Sc2ZrNi4Ge4 (space group Immm); r2SCAN meta-GGA; mean interband ε″ (800–2500 nm) 28
C12H11ClN4O2 (space group P-1); r2SCAN with spin–orbit coupling; Eg (r2SCAN+SOC) 2.91 eV